Calculated properties

MPB, on r2SCAN+rVV10 with the gap of HSE06 predicts that Sr$_4$SeS$_3$ in C2/m has a short-wavelength limit of anomalous group-velocity dispersion in a waveguide of 765 nm.
MPB, on r2SCAN with the gap of HSE06 predicts that HP-Bi2O3 in P31c has a short-wavelength limit of anomalous group-velocity dispersion in a waveguide of 723 nm.
MPB, on r2SCAN with the gap of HSE06 predicts that PbTi$_2$O$_5$ in C2 has a short-wavelength limit of anomalous group-velocity dispersion in a waveguide of 644 nm.
MPB, on r2SCAN with the gap of HSE06 gives Sr$_3$(AsO$_4$)$_2$ in R-3m a short-wavelength limit of anomalous group-velocity dispersion in a waveguide of 575 nm.
MPB, on r2SCAN with the gap of HSE06 gives In$_2$TeS$_4$ in I4/m a short-wavelength limit of anomalous group-velocity dispersion in a waveguide of 757 nm.
MPB, on r2SCAN with the gap of HSE06 gives AlS in R3m a short-wavelength limit of anomalous group-velocity dispersion in a waveguide of 774 nm.
MPB, on r2SCAN with the gap of HSE06 predicts that Ra3Y4O9 in R32 has a short-wavelength limit of anomalous group-velocity dispersion in a waveguide of 641 nm.
MPB, on r2SCAN with the gap of HSE06 predicts that ScInTe$_3$ in R3m (remark: the shortest wavelength that was tried) has a short-wavelength limit of anomalous group-velocity dispersion in a waveguide of 1098 nm.
MPB, on r2SCAN with the gap of HSE06 gives SrLaMgTaO$_6$ in P2$_1$ a short-wavelength limit of anomalous group-velocity dispersion in a waveguide of 567 nm.
MPB, on r2SCAN with the gap of HSE06 gives Sb$_2$Te$_3$ in Pnma (remark: the shortest wavelength that was tried) a short-wavelength limit of anomalous group-velocity dispersion in a waveguide of 2198 nm.
MPB, on r2SCAN with the gap of G₀W₀@r2SCAN gives wolframite-type MgWO$_4$ (gap: G0W0) a short-wavelength limit of anomalous group-velocity dispersion in a waveguide of 583 nm.
MPB, on r2SCAN with the gap of HSE06 predicts that Na3MoN3 in Cc has a short-wavelength limit of anomalous group-velocity dispersion in a waveguide of 838 nm.
MPB, on r2SCAN with the gap of G₀W₀@r2SCAN gives KLa2NbO6 in C2/m (gap: G0W0) a short-wavelength limit of anomalous group-velocity dispersion in a waveguide of 584 nm.
MPB, on r2SCAN with the gap of HSE06 predicts that Dion–Jacobson layered perovskite KCa$_2$Nb$_3$O$_{10}$ in P2$_1$/m has a short-wavelength limit of anomalous group-velocity dispersion in a waveguide of 633 nm.
MPB, on r2SCAN with the gap of HSE06 predicts that MgCd$_7$O$_8$ in Fm-3m (remark: the shortest wavelength that was tried) has a short-wavelength limit of anomalous group-velocity dispersion in a waveguide of 1259 nm.
MPB, on r2SCAN with the gap of HSE06 predicts that hollandite-type KAlTi$_3$O$_8$ in Cm has a short-wavelength limit of anomalous group-velocity dispersion in a waveguide of 672 nm.